Simulation summary

WI2F6 (No. 42) by optB86b-vdW -> E_f -2.14 eV/atom